Computed values

Crystal  Space group  Functional  Result
Nb3TeI7  P63mc  r2SCAN+SOC  VB spin splitting 0.00 meV; conduction band spin-splitting energy 0.00 meV
orthorhombic KTl2Sn2Br7  Imm2  r2SCAN+SOC  VB spin splitting 28 meV; conduction band spin-splitting energy 110 meV
monoclinic K2Li2ZrO4  C2/m  r2SCAN+SOC  VB spin splitting 0.00 meV; valence-band spin-splitting constant 0.00 eV Å; conduction band spin-splitting energy 0.00 meV; spin-splitting parameter α of the conduction band 0.00 eV Å
monoclinic Au(H5O2)(NO3)4·H2O  C2/c  r2SCAN+SOC  VB spin splitting 0.00 meV; valence-band spin-splitting constant 0.00 eV Å; conduction band spin-splitting energy 0.00 meV; spin-splitting parameter α of the conduction band 0.00 eV Å
orthorhombic RbBBr4  Pmn21  r2SCAN+SOC  VB spin splitting 0.00 meV; valence-band spin-splitting constant 0.11 eV Å; conduction band spin-splitting energy 0.00 meV
triclinic In4Sn3O12  P1  r2SCAN+SOC  VB spin splitting 0.00 meV; conduction band spin-splitting energy 0.00 meV
monoclinic ScTa(PO4)2(SO4)  Cc  r2SCAN+SOC  VB spin splitting 0.00 meV; conduction band spin-splitting energy 12 meV; spin-splitting parameter α of the conduction band 0.10 eV Å
Ag3NbSe2S2  Cmm2  r2SCAN+SOC  VB spin splitting 9 meV; valence-band spin-splitting constant 0.17 eV Å; conduction band spin-splitting energy 0.00 meV; spin-splitting parameter α of the conduction band 0.05 eV Å
CsSbO3  R-3  r2SCAN+SOC  VB spin splitting 0.00 meV; valence-band spin-splitting constant 0.00 eV Å; conduction band spin-splitting energy 0.00 meV; spin-splitting parameter α of the conduction band 0.00 eV Å
triclinic C11H17Br2N3Zn  P-1  r2SCAN+SOC  VB spin splitting 0.00 meV; valence-band spin-splitting constant 0.00 eV Å; conduction band spin-splitting energy 0.00 meV; spin-splitting parameter α of the conduction band 0.00 eV Å
orthorhombic Cs2AuVS4  Fddd  r2SCAN+SOC  VB spin splitting 0.00 meV; valence-band spin-splitting constant 0.00 eV Å; conduction band spin-splitting energy 0.00 meV; spin-splitting parameter α of the conduction band 0.00 eV Å
Na5AgAs2  P63/mmc  r2SCAN+SOC  VB spin splitting 0.00 meV; valence-band spin-splitting constant 0.00 eV Å; conduction band spin-splitting energy 0.00 meV; spin-splitting parameter α of the conduction band 0.00 eV Å
Cs2MoS4  Pnma  r2SCAN+SOC  VB spin splitting 0.00 meV; valence-band spin-splitting constant 0.00 eV Å; conduction band spin-splitting energy 0.00 meV; spin-splitting parameter α of the conduction band 0.00 eV Å
RbF·2H2O  Pmc21  r2SCAN+SOC  VB spin splitting 0.00 meV; conduction band spin-splitting energy 0.00 meV
trigonal CaGeSeO6  P312  r2SCAN+SOC  VB spin splitting 6 meV; conduction band spin-splitting energy 0.00 meV
orthorhombic K2MoS4  Pnma  r2SCAN+SOC  VB spin splitting 0.00 meV; valence-band spin-splitting constant 0.00 eV Å; conduction band spin-splitting energy 0.00 meV; spin-splitting parameter α of the conduction band 0.00 eV Å